formula & space group & system & method & remark & ionization potential [eV] \\
\hline
W2S3Se & Pmn21, orthorhombic & freestanding sheet, 2 ML & r2SCAN+rVV10 & doubtful & 5.73 \\
K2HCl & R-3m & (11-20) surface, 6.4 Å film & GGA-PBE & - & 3.88 \\